{"compound": "Ca₂Cu₄InSn₃", "space_group": "P4̄m2", "method": "r²SCAN", "electron occupation of the 5s subshell per tin atom": 1.6, "Sn 5s-band center vs. E_F (occupied states) [eV]": -7.58, "electron occupation of the 5p subshell per tin atom": 3.5, "Sn 5p-band center vs. E_F (occupied states) [eV]": -2.71}
{"compound": "Ga2Se5", "space_group": "C2/m", "method": "r2SCAN+rVV10", "m_e* [m_0]": 0.25}